First-principles data

A Ga atom (bonded to 4 O; 3.68 Å from the defect) at an O vacancy (charge +2; the missing O was bonded to 3 Ga; nearest metals Ga at 2.3 Å, Ga at 2.3 Å, Ga at 2.5 Å, Ga at 3.1 Å and Ga at 3.1 Å) in Ga₂O₃ in the amorphous phase was studied in r2SCAN (remark: not checked against measurements; a learned potential made the glass; without the cell's charged background, about 0.2 eV higher per unit of positive charge; with the core hole its sign may differ), where its initial-state contribution to the Ga 1s binding energy shift from the average over Ga atoms in the defect-free film equals 0.28 eV and its initial-state Ga 1s core-level shift (CLS) from the same atom's binding energy in the pristine structure equals 0.19 eV.
A Si atom (bonded to 3 N at 1.71 to 1.79 Å and 1 Se at 2.27 Å; bonded to the added Se; 2.1 Å into the amorphous Si3N4 from the interface at the metal face (0001) of Al0.25Ga0.75N) at an N dangling bond (backed by two Si and one Al) with Se in place of the N (charge 0; 1.4 Å into the amorphous Si3N4 from the interface at the metal face (0001) of Al0.25Ga0.75N) in a stack of polar-oriented Al₀.₂₅Ga₀.₇₅N with Si₃N₄ overlayers was studied in r²SCAN ΔSCF on HSE06 geometries (remark: atoms' shifts narrowly missed their lab check; one small model of the interface; the frozen core made Si's shifts 12% too large in test molecules), where its Si 2p CLS vs. mean BE inside defect-free a-Si₃N₄ equals -0.28 eV.
dissociation of adsorbed Si₃H₈ into SiH₃SiH₂SiH₂* and H* on Si-terminated CoSi₂(111) bearing 0.7 ⁱPr-DAD per nm² (1.49 nm² cell, iPr-dad: 1,4-diisopropyl-1,4-diazabutadiene) was studied in rev-vdW-DF2 (remark: not checked against measurements; an adsorbed state may be short-lived), where its reaction energy at infinite separation of the adsorbed species equals -0.99 eV.
Within rev-vdW-DF2//r²SCAN+rVV10, the (101̄0) surface of GaN, capped with one F per top-layer Ga and one H per top-layer N, after removal of 4.1 N per nm² with 3 F put in place of each (0.99 nm² supercell) is found to have a shift of the vacuum level from the unmodified surface, relative to the potential deep in the slab of 1.24 eV.
the dissociation of adsorbed HCHO into adsorbed CH₂ and O on Rh(100) was studied in r²SCAN+rVV10//rev-vdW-DF2 (remark: not checked against measurements), where its reaction energy at infinite separation of the adsorbed species equals -0.13 eV.
A Ge atom (bonded to 1 Si at 2.42 Å and 2 Ge at 2.45 to 2.60 Å; 2.0 Å from the defect's centre; 4.9 Å into the Si0.5Ge0.5 from the interface) at a Si vacancy (charge 0; 3.5 Å into the Si0.5Ge0.5 from the interface) in a stack of fully strained Si₀.₅Ge₀.₅ on Si(001) was studied in PBEsol ΔSCF on HSE06 geometries (remark: atoms' shifts narrowly missed their lab check; one small model of the interface), where its Ge 2p BE shift (reference: mean line position inside defect-free Si₀.₅Ge₀.₅) equals -0.16 eV, its Ge 2p initial-state shift with respect to the average binding energy in the interior of the Si₀.₅Ge₀.₅ without the defect equals 0.09 eV and its ΔE_B(Ge 2p), final-state component, referred to the average line inside the Si₀.₅Ge₀.₅ in the defect-free structure equals -0.25 eV.
A recoiling Sb atom in Sb2Te3 (tetradymite structure, bonded to 6 Te, 140-atom cell at 0 K, at r2SCAN+rVV10's lattice, kicked about 3° off [0001], 53° from pointing at a bonded neighbour, on a line that passes 2.2 Å from the Te atom 4.8 Å ahead, one trajectory after a recoil of 4.38 eV) was studied in r2SCAN (remark: not checked against measurements), where its trajectory maximum of E_pot − E_pot(perfect crystal) equals 3.58 eV.
Within r²SCAN on HSE06 geometries, a complex of Ti substituting for Si and a Si-on-N antisite in beta-silicon nitride (P6₃/m, no. 176) (charge 0, spin 1/2, on the N site with 3 Si at a mean 1.73 Å, about Cs symmetry, nucleus: Si with 4 N at 1.72 to 1.73 Å, 3.53 Å from the atom with the most spin, mean of 2 alike) (remark: the isotropic part lacks core polarization) is found to have an isotropic part of the ²⁹Si hyperfine tensor of -17.0 MHz and a ²⁹Si dipolar hyperfine coupling T (A∥ = a_iso + 2T) of -0.72 MHz.
Within r2SCAN, vacancy-mediated Sn diffusion in trigonal divanadium nitride (P3̄1m, no. 162) (on the V sublattice, in a pair with one V vacancy) (remark: this method missed its lab check) is found to have an E_a for diffusion at constant c_v of 2.17 eV.
Ta on Hf's site next to a vacancy of Hf in HfZrO4 (Pc) (polar orthorhombic phase, Hf and Zr in alternate (001) planes, charge -3, atom: O with 2 Zr at 2.05 to 2.10 Å and 1 Hf at 2.12 Å, 2.3 Å from the defect) was studied in r2SCAN, where its ground-state partial charge on oxygen from Bader analysis equals -1.25 e and its Δq_Bader(O) relative to the pristine bulk equals 0.09 e.
Within r2SCAN, a Zn atom (bonded to 4 O; 3.62 Å from the defect) at an O vacancy (charge 0; the missing O was bonded to 2 Ga and 2 Zn; nearest metals Ga at 1.2 Å, Ga at 1.6 Å, Zn at 2.4 Å, Zn at 2.4 Å and Zn at 3.4 Å) in amorphous gallium zinc oxide with an atomic Ga:Zn ratio of 1:1 (remark: such values missed their lab check; a learned potential made the glass; the sign means little, as η is near 1) is found to have a C_Q(⁶⁷Zn) of 12.3 MHz and a η (EFG) of 0.95.
The metal atom (of those within 4 Å) whose 1s level changes most at an O vacancy (charge +2) in a-In–Ga–Zn–O with cation ratio In:Ga:Zn = 5:1:6 was studied in r²SCAN ΔSCF (remark: not checked against measurements; a learned potential made the glass; without the cell's charged background, about 0.2 eV higher per unit of positive charge; some sites include a lasting rearrangement of the glass), where its Zn 2p XPS binding-energy shift from the element's average in the defect-free film (mean over 14 Zn-occupied sites) equals 0.53 eV, its lower end of the range of Zn 2p binding-energy shifts ΔE_b at 14 Zn sites (zero at the Zn mean of the film without defects) equals -0.32 eV, its Zn 2p binding energy minus its mean over Zn atoms in the defect-free film, highest of 14 sites where the atom in question is Zn equals 0.96 eV, its site-averaged Zn 2p CLS in 3-fold oxygen coordination (5 sites, site BE minus mean Zn BE in the defect-free film) equals 0.86 eV and its site-averaged Zn 2p CLS in 4-fold oxygen coordination (8 sites, site BE minus mean Zn BE in the defect-free film) equals 0.33 eV.
Within r2SCAN, monoclinic (P21/c) ZrO2 with Ce on 6.25% of the cation sites (clamped to the polar phase's (001) plane at +2% biaxial strain, in its own lowest orientation, one quasi-random Zr30Ce2O64 cell) (remark: not checked against measurements) is found to have a total energy relative to the ferroelectric orthorhombic (Pca2_1) film of -68.2 meV per formula unit.
Within r2SCAN, P on Ge's site next to a vacancy of Ge in alpha-quartz GeO2 (P3121) (charge -3) (remark: such values missed their lab check) is found to have an initial-state ΔE_B(O 1s), defective minus perfect crystal, for a single atom 4.4 Å from the defect centre (lower signed value of 2 site types there) of -1.80 eV, an initial-state O 1s core-level binding energy shift relative to the pristine crystal for an atom 4.4 Å from the defect center (higher value of 2 inequivalent site types at that distance) of -0.88 eV, an initial-state chemical shift of the oxygen 1s binding energy for one atom 4.5 Å from the centre of the defect, referenced to the perfect lattice of -2.29 eV, an initial-state chemical shift of the oxygen 1s binding energy for one atom 5.9 Å from the centre of the defect, referenced to the perfect lattice of -2.11 eV and an initial-state chemical shift of the oxygen 1s binding energy for one atom 6.1 Å from the centre of the defect, referenced to the perfect lattice of -2.27 eV.
Within HSE06, interstitial-type Ga defect near the boundary of non-crystalline Al₂O₃ on non-crystalline InGa₃Zn₂O₈ (2.3 Å into the amorphous InGa3Zn2O8 from interface 1, bonded to 4 O at charge +3) (remark: one site in one model) is found to have a total spin magnetic moment (q = +3) of 0.00 μB, a shortest bond length of the Ga atom, to O, charge state +3 of 1.830 Å and an IAO-based partial atomic charge on Ga at total charge +3 of 1.05 e.
Within PBEsol, Ti substituting for Al at the coincidence interface of NiAl(110) with Si-terminated 3C-SiC(111) (solute coverage 1 atom per 1.16 nm², 10:14 coincidence cell, 10.9° rotation, SiC strained 1.4% and -0.6%) (remark: not checked against measurements; an idealized interface, with no sites tried inside the SiC) is found to have a segregation energy at the most stable site, relative to a substitutional site in bulk NiAl (negative = favorable segregation) of -0.45 eV.
Hf(NEtMe)4 adsorbed on bare MgO(100) (adsorbed without dissociation, 0.71/nm²) was studied in RPBE-D3//r²SCAN+rVV10 (remark: not checked against measurements), where its adsorption energy E_ads (negative = exothermic) equals -2.05 eV.
Within r²SCAN+rVV10, the etch step (*O)SiF3 + CH3F(g) → *OCH3 + SiF4(g) (CH3F breaking the last Si-O back bond; once the site has reacted with 1 HF) on F-covered SiO₂(0001) (α-quartz, 9.7 F/nm²) (cell area 1.44 nm²) (remark: other bonds change too) is found to have a ΔZPE of reaction (isolated reactants to isolated products) of 0.04 eV.
the F⁻-containing aqueous H₂O₂ oxidation of the Si-C bond of Si(OSiH₃)(OH)₂-CH₃ (cluster model of a low-k dielectric organosilicate) (1 mol dm⁻³ preassociated etchant, 3 further water molecules treated explicitly, oxidation in more than one elementary step) was studied in LC-ωPBE-D3(BJ)/SMD//B3LYP-D4 (remark: this method missed its lab check), where its complexation free energy at 25 °C (reactant complex minus separated reactants) equals 8.6 kJ/mol, its G(TS1) − G(separated reactants) for Si–O bond formation with H transfer at 25 °C equals 78.2 kJ/mol, its Gibbs free energy of the intermediate (adduct) relative to the separated reactants at 25 °C equals 69.2 kJ/mol, its Gibbs energy of the second transition state relative to the separated reactants (C-O forms, Si-C breaks, O-O breaks and 2 H transfers, 25 °C) equals 177.5 kJ/mol and its product-complex free energy at 25 °C, referenced to the free reactants equals -329.1 kJ/mol.
the first intermediate for cleavage by aqueous F⁻ of the Si–N bond joining Si(OH)₃ to NHSiH₃ in a silicon nitride cluster model (6 further explicit waters, etchant at 1 mol/L, associative path; at this point: adduct) was studied in ωB97M-V/SMD//B3LYP-D4, where its Wiberg bond order (WBO) of the silicon–nitrogen bond to the leaving group equals 0.74, its charge of the central Si in Knizia's intrinsic atomic orbital scheme equals 1.85 e, its IAO charge on the leaving N equals -1.19 e and its Wiberg bond index (WBI) for the new Si-F bond equals 0.42.
Within r²SCAN+rVV10, the reaction Si-O + CH3OH → Si-OCH3 + H-O of one molecule with one Si-O bond in carbon-bridged OSG (SiCOH) with bridging CH₂:O = 1:3 (model Si₃₂C₁₆O₄₈H₃₂) (molecule alongside, prior to cleavage of one 1.63 Å bond chosen for its low-lying saddle point, between the attacked Si (bonded to 4 O) and the leaving O (bonded to 2 Si, angle at O 134°)) (remark: the glass is a bond-switching model) is found to have an attacked-Si Bader charge of 3.27 e, a Bader charge on the leaving O atom of -1.64 e, a net Bader charge on the reacting molecule's O of -1.18 e and a transferred-H Bader charge of 0.61 e.
SiH₂I₂ on Si(100)-(2×1) where every dimer carries one NH₂ on one atom and one H on the other, the NH₂ always on the same side of the row (coverage 0.85 per nm², reacted: split into SiH2I (on N) and I (unbound), 1 I-Si bond opened) was studied in r²SCAN+rVV10 (remark: not checked against measurements; other products may be lower), where its reactive adsorption energy E_ads vs. gas-phase adsorbate (more negative = stronger binding) equals -0.69 eV.
Within optB88-vdW//rev-vdW-DF2, MoCp(CO)2(NO) adsorbed on Mo(321) precovered with 10.8 O per nm² (supercell area of 1.67 nm²) (remark: the same calculation in rev-vdW-DF2 missed its lab check on clean surfaces; it may split as it lands) is found to have a change in adsorption energy relative to the clean surface (positive = weaker binding) of 3.07 eV.
Within DD-PBE0 on HSE06 geometries, Au on Si's site in 4H-SiC (P63mc) (4H polytype, charge 0, spin 3/2, on the hexagonal site of Si, about C3v symmetry) is found to have a sum of Au atomic spin populations of 0.61 electrons, a sum of C atomic spin populations of 2.10 electrons and a sum of Si atomic spin populations of 0.28 electrons.